Calculated properties

Formula & Space group & Functional & Result \\
\hline
Ba8Pd2PtIn & P2/m & r²SCAN & energy of formation -0.45 eV per atom \\
Sr7Pt3 & Pnma, No. 62 & r²SCAN & states at Fermi level with spin-orbit coupling 0.50 per eV per atom \\
K6Na3AlSb4 & P63/mmc & r²SCAN+rVV10 shifted to the HSE06 gap & calculated onset above band gap 0.19 eV; onset of direct absorption at 10 per μm 2.11 eV; direct absorption at 589 nm 9.5 per μm; efficiency of an ideal solar cell 0.5 μm thick by direct absorption 25.4 % \\
Na4LiCl5 & C2/m & r²SCAN & mean Bader charge (Na) 0.88 e; mean Bader charge (Li) 0.92 e; mean Bader charge (Cl) -0.89 e \\
Zr6InBi2 & P-62m, No. 189 & r²SCAN & states at the Fermi level 0.34 per eV per atom \\
CoRuAs4 & P2/m, No. 10 & r²SCAN & elastic constant (C46) -8.1 GPa \\
Rb3VO3S & P2_1/m, No. 11 & r²SCAN shifted to the HSE06 gap & onset of direct absorption at 1 per μm 4.44 eV; calculated onset above band gap 0.05 eV; onset of direct absorption at 10 per μm 4.49 eV; direct absorption at 589 nm 0.00 per μm; efficiency of an ideal solar cell 0.5 μm thick by direct absorption 0.0 % \\
Pd13Zn3 & Amm2 & r²SCAN & electrons per atom (filled shells, Pd 4d) 9.4; band centre from the Fermi level (filled shells, Pd 4d) -2.52 eV; electrons per atom (filled shells, Zn 3d) 10; band centre from the Fermi level (filled shells, Zn 3d) -6.95 eV \\